DFT results

Crystal & Space group & Case & Method & Remark & Result & experimental value \\
\hline
o-HfO$_2$ & #29 & Pb$_\text{Hf}$ & hybrid DFT (HSE06) & spin-orbit coupling matters here, and is left out; the host's gap may be too narrow & (0/-2) level relative to the valence band maximum 3.15 eV; (0/-2) level's depth below the conduction band minimum 2.92 eV & - \\
beta-SiC & - & Sr$_\text{C}$ & DD-RSH-CAM & not converged with the cell's size & (+2/+1) level relative to the valence band maximum 1.67 eV; (+2/+1) level's depth below the conduction band minimum 0.77 eV & - \\
β-Si$_3$N$_4$ & #176 & Ti$_\text{Si}$ & DD-RSH-CAM & less sure for a partly filled d or f shell; this method missed its lab check & acceptor ionization energy (0/-1) 3.99 eV; (0/-1) level's depth below the conduction band minimum 2.89 eV & - \\
vacancy of Te beside a vacancy of Te across the layer in free-standing monolayer 2H-MoTe2 & - & - & dielectric-dependent range-separated hybrid r²SCAN & the defect holds the carrier little better than the perfect sheet does; such values missed their lab check & (-1/-2) level relative to the valence band maximum 2.03 eV; (-1/-2) level's depth below the conduction band minimum -0.13 eV; ε(-1/-2) vs. vacuum -3.37 eV & - \\
a vacancy of S in free-standing monolayer MoS2 (2H) under 4% biaxial tension & - & - & r²SCAN+rVV10 & the carrier is lower when delocalised; such values missed their lab check & (+1/0) level relative to the valence band maximum -0.57 eV; donor ionization energy (+1/0) 1.45 eV; ε(+1/0) vs. vacuum -6.47 eV & - \\
zinc-blende InP & F-43m & Se on P's site & r²SCAN+rVV10 with HSE06 band edges + a hydrogenic model with r²SCAN's band mass & this method missed its lab check & (+1/0) level relative to the valence band maximum 1.41 eV; donor ionization energy (+1/0) 0.01 eV & InP (F-43m): defect level below the conduction band 7 meV (for Se, donor) \\
wurtzite AlN & P63mc & Zr on Al's site, net spin 0 μB at charge +1 and 1 μB at charge 0 & hybrid DFT (HSE06) & - & (+1/0) level relative to the valence band maximum 4.58 eV; donor ionization energy (+1/0) 1.01 eV & - \\
Ru substitutional at the Mo site of freestanding single-layer 2H-MoSe$_2$ & - & - & hybrid DFT (HSE06) & such values missed their lab check & acceptor ionization energy (0/-1) 1.74 eV; (0/-1) level's depth below the conduction band minimum 0.23 eV; ε(0/-1) vs. vacuum -3.98 eV & - \\
an adatom of Se on free-standing monolayer SnSe (puckered) & - & - & r²SCAN+rVV10 + spin-orbit coupling & such values missed their lab check & (+2/0) level relative to the valence band maximum -0.30 eV; (+2/0) level's depth below the conduction band minimum 1.60 eV; ε(+2/0) vs. vacuum -4.95 eV; (0/-2) level relative to the valence band maximum 0.93 eV; (0/-2) level's depth below the conduction band minimum 0.37 eV; ε(0/-2) vs. vacuum -3.71 eV & - \\
bixbyite In2O3 & Ia-3 & S on O's site, net spin 0 μB at charge +2 and 1 μB at charge +1 & DD-r²SCAN & one charge is never the lowest (negative U) & (+2/+1) level relative to the valence band maximum 2.46 eV; (+2/+1) level's depth below the conduction band minimum 1.06 eV & - \\
Si & - & Pt$_\text{Si}$–Sn$_\text{Si}$, net spin 0 μB at charge 0 and 1 μB at charge -1 & DD-r²SCAN & the spin is unsure & acceptor ionization energy (0/-1) 0.95 eV; (0/-1) level's depth below the conduction band minimum 0.20 eV & - \\
orthorhombic Si$_2$ON$_2$ & #36 & Ti$_\text{Si}$ & G₀W₀@r²SCAN + r²SCAN relaxation energies & less sure for a partly filled d or f shell; a charge may not be stable; the host's gap may be too narrow; not converged with the cell's size; not checked against measurements & (-1/-2) level relative to the valence band maximum 6.83 eV & - \\
zinc-blende GaP & F-43m & interstitial As & DD-RSH-CAM & a lower state may be missing; the guest may have taken a host atom's site; this method missed its lab check & (+1/0) level relative to the valence band maximum 1.03 eV; donor ionization energy (+1/0) 1.28 eV & - \\
monoclinic InGaZnO$_4$ & #10 & Sn$_\text{Ga}$–V$_\text{O}$, with its cations ordered, on the O site with 2 Ga + 2 Zn neighbours at a mean 1.99 Å, net spin 1 μB at charge +2 and 0 μB at charge +1 & DFT (r2SCAN) & one charge is never the lowest (negative U); the pair isn't bound at some charges; this method missed its lab check & (+2/+1) level relative to the valence band maximum 0.13 eV; (+2/+1) level's depth below the conduction band minimum 1.66 eV & - \\
2H-WSe$_2$ & - & B$_\text{Se}$ & DD-RSH-CAM & - & acceptor ionization energy (0/-1) 0.27 eV; (0/-1) level's depth below the conduction band minimum 1.24 eV & - \\
monoclinic Ga$_2$O$_3$ & - & Mn$_\text{Ga}$, on the Ga site with 6 O neighbours at a mean 2.00 Å, net spin 4 μB at charge 0 and 5 μB at charge -1 & HISS & this method missed its lab check & acceptor ionization energy (0/-1) 3.77 eV; (0/-1) level's depth below the conduction band minimum 1.62 eV & - \\
GaN & - & Pt$_\text{Ga}$ & hybrid DFT (HSE06) & spin-orbit coupling matters here, and is left out; less sure for a partly filled d or f shell; a charge may not be stable; the host's gap may be too narrow & (-1/-2) level relative to the valence band maximum 3.04 eV; (-1/-2) level's depth below the conduction band minimum 0.17 eV & - \\
monoclinic InAl$_7$N$_8$ & #8 & W$_\text{Al}$, an ordered alloy, on the 4b site with 4 N neighbours at a mean 1.90 Å & G₀W₀@r²SCAN + r²SCAN relaxation energies & spin-orbit coupling matters here, and is left out; less sure for a partly filled d or f shell; an unsure finite-size correction; the host's gap may be too narrow; not converged with the cell's size; not checked against measurements & (+3/+2) level relative to the valence band maximum 1.76 eV & - \\
α-Al$_2$O$_3$ & - & Cr$_\text{Al}$ & r²SCAN with HSE06 band edges & less sure for a partly filled d or f shell; the host's gap may be too narrow; this method missed its lab check & (+1/0) level relative to the valence band maximum 1.97 eV; donor ionization energy (+1/0) 6.14 eV; acceptor ionization energy (0/-1) 6.38 eV; (0/-1) level's depth below the conduction band minimum 1.73 eV & - \\
Hf substitutional at the W site of freestanding single-layer 2H-WS$_2$ & - & - & r²SCAN+rVV10 + spin-orbit coupling & such values missed their lab check & acceptor ionization energy (0/-1) 0.54 eV; (0/-1) level's depth below the conduction band minimum 1.17 eV; ε(0/-1) vs. vacuum -5.18 eV; (-1/-2) level relative to the valence band maximum 1.55 eV; (-1/-2) level's depth below the conduction band minimum 0.16 eV; ε(-1/-2) vs. vacuum -4.17 eV & - \\
monoclinic ZrO$_2$ & - & N$_\text{O}$, on the 4e site with 3 Zr + 1 O neighbours at a mean 2.21 Å & DD-RSH-CAM & an unsure finite-size correction; the carriers may be the host's own; a charge may not be stable; this method missed its lab check & (+5/+4) level relative to the valence band maximum 1.31 eV; (+5/+4) level's depth below the conduction band minimum 4.98 eV & - \\
Dy2O3 & Ia-3 & C on O's site & DD-RSH-CAM & the host's gap may be too wide; 4f levels left out & (+2/0) level relative to the valence band maximum 4.03 eV; (+2/0) level's depth below the conduction band minimum 2.71 eV; acceptor ionization energy (0/-1) 4.42 eV; (0/-1) level's depth below the conduction band minimum 2.32 eV; (-1/-2) level relative to the valence band maximum 5.14 eV; (-1/-2) level's depth below the conduction band minimum 1.60 eV & - \\
Ge & - & Mn$_\text{Ge}$, net spin 4 μB at charge -1 and 5 μB at charge -2 & DD-r²SCAN & - & (-1/-2) level relative to the valence band maximum 0.41 eV; (-1/-2) level's depth below the conduction band minimum 0.29 eV & Ge (Fd-3m): defect level above the valence band 0.42 eV (for Mn, acceptor, second of two levels), defect level below the conduction band 0.37 eV (for Mn, second level of double acceptor) \\
InN & - & Na$_\text{In}$ & hybrid DFT (HSE06) & an unsure finite-size correction; this method missed its lab check & acceptor ionization energy (0/-1) 0.56 eV; (0/-1) level's depth below the conduction band minimum 0.12 eV & - \\